Calculated properties

hexagonal AsGaLa2Ni2 in P-6m2 by DFT-r2SCAN -> theoretical density 7.072 g/cm3, mean nearest-neighbour distance 2.653 Å, unit-cell parameter a 4.150 Å, c lattice constant 8.501 Å, average distance from the Ga site to its 3 nearest neighbors 2.396 Å
BaBeAsH in P3m1 by DFT-r2SCAN -> theoretical density 4.982 g/cm3, mean nearest-neighbour distance 1.955 Å, unit-cell parameter a 4.129 Å, c lattice constant 5.017 Å, average distance from the Ba site to its 3 nearest neighbors 2.502 Å
tetragonal S4Sc2Sr in I422 by DFT-r2SCAN -> theoretical density 2.763 g/cm3, mean nearest-neighbour distance 2.562 Å, unit-cell parameter a 7.480 Å, c lattice constant 6.570 Å, average distance from the Sc site to its 4 nearest neighbors 2.452 Å
orthorhombic O5Ta2 in Pmmn by rVV10 -> theoretical density 7.356 g/cm3, mean nearest-neighbour distance 1.952 Å, unit-cell parameter a 3.875 Å, b lattice parameter 13.20 Å, average distance from the Ta site to its 5 nearest neighbors 1.967 Å [expt.: O5Ta2 (phase not stated): density 8.02 g/cm³]
CaAg3Si2 in P6/mmm by DFT-PBEsol -> theoretical density 6.213 g/cm3, mean nearest-neighbour distance 2.715 Å, unit-cell parameter a 5.645 Å, c lattice constant 4.067 Å, average distance from the Si site to its 6 nearest neighbors 2.606 Å
rhombohedral HNaSe in R3m by DFT-PBEsol -> theoretical density 3.023 g/cm3, mean nearest-neighbour distance 1.886 Å, unit-cell parameter a 4.622 Å, c lattice constant 9.170 Å, average distance from the Na site to its 3 nearest neighbors 2.671 Å
orthorhombic CGe2Si2Sn3 in Amm2 by DFT-r2SCAN -> theoretical density 5.083 g/cm3, mean nearest-neighbour distance 2.312 Å, unit-cell parameter a 4.011 Å, b lattice parameter 8.128 Å, c lattice constant 11.41 Å, average bond length from Si to its 2 closest atoms 2.368 Å
tetragonal ordered Hg0.5Zn0.5SnP2 in I-4 by DFT-r2SCAN -> theoretical density 5.432 g/cm3, mean nearest-neighbour distance 2.445 Å, unit-cell parameter a 5.775 Å, c lattice constant 11.50 Å, average distance from the P site to its 4 nearest neighbors 2.499 Å
tetragonal HfMgSc in I4mm by DFT-r2SCAN -> theoretical density 5.982 g/cm3, mean nearest-neighbour distance 3.118 Å, unit-cell parameter a 3.221 Å, c lattice constant 13.25 Å, average distance from the Hf site to its 12 nearest neighbors 3.163 Å
monoclinic C3Sc2Y4 in C2/m by DFT-r2SCAN -> theoretical density 4.150 g/cm3, mean nearest-neighbour distance 2.366 Å, unit-cell parameter a 6.089 Å, b lattice parameter 10.58 Å, c lattice constant 6.262 Å, conventional unit cell angle β 107.2 deg
orthorhombic AgCNSe in Pnnm by DFT-HSE06 -> theoretical density 3.658 g/cm3, mean nearest-neighbour distance 1.590 Å, unit-cell parameter a 7.470 Å, b lattice parameter 11.60 Å, c lattice constant 4.458 Å, average Se-site bond length (first coordination sphere) 1.814 Å
orthorhombic HgSe2Sn in Pmmn by r²SCAN+rVV10 -> theoretical density 7.062 g/cm3, mean nearest-neighbour distance 2.712 Å, unit-cell parameter a 4.289 Å, b lattice parameter 4.355 Å, c lattice constant 12.02 Å, average distance from the Hg site to its 4 nearest neighbors 2.775 Å
Ce3CrN in Pm-3m by DFT-PBEsol (remark: doubtful) -> theoretical density 7.469 g/cm3, mean nearest-neighbour distance 2.579 Å, unit-cell parameter a 4.764 Å, average distance from the Cr site to its 12 nearest neighbors 3.369 Å
trigonal S5SeSnZr2 in P3m1 by r²SCAN+D3(BJ) -> theoretical density 4.292 g/cm3, mean nearest-neighbour distance 2.579 Å, unit-cell parameter a 3.686 Å, c lattice constant 17.77 Å, average distance from the Zr site to its 6 nearest neighbors 2.592 Å
tetragonal ordered PbSe0.5S0.5 in P4mm by r²SCAN+rVV10 -> theoretical density 7.877 g/cm3, mean nearest-neighbour distance 2.952 Å, unit-cell parameter a 4.270 Å, c lattice constant 6.077 Å, average distance from the Pb site to its 3 nearest neighbors 2.997 Å
rhombohedral BiS5SbSn2 in R3m by r²SCAN+rVV10 -> theoretical density 5.215 g/cm3, mean nearest-neighbour distance 2.702 Å, unit-cell parameter a 3.944 Å, c lattice constant 51.65 Å, average S-site bond length (first coordination sphere) 2.848 Å
rhombohedral ordered Mg0.4Hg0.6S0.8Se0.2 in R3m by DFT-HSE06 -> theoretical density 5.629 g/cm3, mean nearest-neighbour distance 2.520 Å, unit-cell parameter a 4.158 Å, c lattice constant 50.68 Å, average distance from the Hg site to its 4 nearest neighbors 2.575 Å
tetragonal GaTaW2 in P4/mmm by DFT-r2SCAN -> theoretical density 15.97 g/cm3, mean nearest-neighbour distance 2.720 Å, unit-cell parameter a 3.342 Å, c lattice constant 5.756 Å, average distance from the W site to its 14 nearest neighbors 2.948 Å
orthorhombic Au4CaLaPd6 in Immm by DFT-PBEsol -> theoretical density 11.87 g/cm3, mean nearest-neighbour distance 2.770 Å, unit-cell parameter a 5.396 Å, b lattice parameter 8.906 Å, c lattice constant 9.348 Å, average distance from the Ca site to its 18 nearest neighbors 3.365 Å
monoclinic ordered Ba0.25Ca0.75AgSn in C2 by DFT-r2SCAN -> theoretical density 6.162 g/cm3, mean nearest-neighbour distance 2.963 Å, unit-cell parameter a 9.068 Å, b lattice parameter 8.416 Å, c lattice constant 9.060 Å, conventional unit cell angle β 114.9 deg
tetragonal PrScSi in I4/mmm by DFT-PBEsol -> theoretical density 5.155 g/cm3, mean nearest-neighbour distance 2.924 Å, unit-cell parameter a 4.193 Å, c lattice constant 15.68 Å, average distance from the Pr site to its 5 nearest neighbors 3.102 Å
triclinic ordered Si0.25Ge0.75S1.5Se0.5 in P1 by r²SCAN+D3(BJ) -> theoretical density 3.123 g/cm3, mean nearest-neighbour distance 2.214 Å, unit-cell parameter a 6.059 Å, b lattice parameter 6.167 Å, c lattice constant 8.608 Å, average bond length from Si to its 4 closest atoms 2.176 Å
MgCdZnSe3 in P1 by DFT-r2SCAN -> theoretical density 4.704 g/cm3, mean nearest-neighbour distance 2.508 Å, unit-cell parameter a 7.220 Å, b lattice parameter 7.234 Å, c lattice constant 7.250 Å, average bond length from Mg to its 4 closest atoms 2.570 Å
trigonal GeSe2Sn2Te in P3m1 by DFT-r2SCAN -> theoretical density 5.842 g/cm3, mean nearest-neighbour distance 2.837 Å, unit-cell parameter a 4.213 Å, c lattice constant 11.02 Å, average distance from the Ge site to its 6 nearest neighbors 2.998 Å